First-principles data

TASK run on an O dangling bond (backed by two Al) near the interface of amorphous Al2O3 on monolayer MoS2, 0.9 Å into the amorphous Al2O3 from interface 2 (remark: one site in one model; shallow levels aren't counted; a metastable neutral radical may be missing) finished: lowest-energy charge state throughout the monolayer MoS2 gap = -1 e
TASK run on interstitial H defect in the near-interface region of an amorphous HfO2/monolayer MoS2 stack, 0.2 Å inside a-HfO2 from interface 1, coordinated by 1 O (q = +1) or 1 Hf (q = -1) (remark: one site in one model; shallow levels aren't counted) finished: lowest-energy charge state throughout the monolayer MoS2 gap = 1 e